With r²SCAN, we obtain for Pd₆Pt₂Mn [C2/m] (remark: not the ground state) a DOS near E_F (about ±0.4 eV) of 1.066 states/eV per atom, a spin polarization near the Fermi level of -3.08 % and a largest single-site spin moment (m_max) of 4.221 μ_B. With GGA-PBEsol, we obtain for an In-for-Sb substitution (3-fold site) in kagome V₃KSb₅ (1/15 substitution) a DOS near E_F (about ±0.4 eV) of 0.596 states/eV per atom. Calculations on Al₃Fe₂Si [Fd-3m] with r2SCAN-L yield a DOS near E_F (about ±0.4 eV) of 0.573 states/eV per atom. With HSE, we obtain for a neutral Ni self-interstitial in GaNi₅Se₈ [I-4m2] (calculated in a cell of 28 atoms) a DOS near E_F (about ±0.4 eV) of 0.486 states/eV per atom. With HSE, we obtain for a Cd-for-Ca substitution in inverse perovskite TlCa₃N (1/24 substitution) (remark: doubtful) a DOS near E_F (about ±0.4 eV) of 0.530 states/eV per atom. With vdW-DF2, we obtain for AlCuV₂ [P4/mmm] a DOS near E_F (about ±0.4 eV) of 0.866 states/eV per atom. Calculations on a neutral As-on-In antisite (site 3 of 4) in In4Al2N5As [Cm] (36-atom cell) with GGA-PBEsol yield a DOS near E_F (about ±0.4 eV) of 0.109 states/eV per atom. With AM05, we obtain for CaIrP [P213] a DOS near E_F (about ±0.4 eV) of 0.250 states/eV per atom.